According to GGA-PBEsol, a slab cut parallel to the (100) plane of ordered W0.75Mo0.25C (thickness ≈ 7 Å, indexed as {11-20} in the underlying hexagonal cell) (remark: doubtful) has an average DOS within approximately ±0.2 eV of the Fermi level of 0.375 states/eV per atom.
At the GGA-PBEsol level, Ga3PtSr (100) in Cmcm, orthorhombic (film 12.6 angstroms in thickness) (remark: doubtful) shows an average DOS within approximately ±0.2 eV of the Fermi level of 0.382 states/eV per atom.
According to HSE06, a (010) film of Pd6Cu5Ge (about 13 Å thick (on the ordered crystal's own axes)) has an average DOS within approximately ±0.2 eV of the Fermi level of 0.210 states/eV per atom.
At the r²SCAN+rVV10 level, the (110) surface of Ca2Pd3 in Cmce (7.0 Å film) shows an average DOS within approximately ±0.2 eV of the Fermi level of 0.387 states/eV per atom.